Simulation summary

* ordered RuAs1.5P0.5 in Pm, #6: HSE (remark: doubtful: the k-points may have missed a band edge, or a crossing of bands) calculated largest energy gap near the Fermi level 0.915 eV, calculated energy gap between occupied and unoccupied states 0.915 eV
* Bi2Sb2S3Te3, 2D slab: HSE12 calculated largest energy gap near the Fermi level 0.681 eV, calculated energy gap between occupied and unoccupied states 0.681 eV
* Cd2SnO4 in Pbam: DD-RSH-CAM calculated largest energy gap near the Fermi level 3.065 eV, calculated energy gap between occupied and unoccupied states 3.065 eV
* RbHg2InTe4 in I222, #23, In_i[0] center, 32 atoms per supercell: PBEsol+D3(BJ) calculated largest energy gap near the Fermi level 0.539 eV, calculated energy gap between occupied and unoccupied states 0.000 eV
* Ti3SnO8 in P2, #3, S_O center (site 2 of 4), 1 out of 16: HSE calculated largest energy gap near the Fermi level 2.752 eV, calculated energy gap between occupied and unoccupied states 2.752 eV
* CdSnAsSb in Cc, #9: HISS calculated largest energy gap near the Fermi level 0.524 eV, calculated energy gap between occupied and unoccupied states 0.524 eV
* 2H-BaNiO3 in P63/mmc, Br substituting for O, 8.33% Br: DD-r2SCANH calculated largest energy gap near the Fermi level 2.698 eV, calculated energy gap between occupied and unoccupied states 2.698 eV, net spin magnetic moment per cell 1 Bohr magnetons, largest atomic spin magnetic moment 0.960 Bohr magnetons
* YCuSnS3 in Ama2, #40, Cd_Cu center, 1 out of 6: BEEF-vdW calculated largest energy gap near the Fermi level 1.488 eV, calculated energy gap between occupied and unoccupied states 0.000 eV